First-principles data

At the rSCAN level, ordered Al0.5In0.5 in P4/mmm, no. 123 (remark: doubtful: the cell and its end members may not have kept one structure) shows an energy of mixing from Al and In in the Fm-3m structure of 202.6 meV/atom.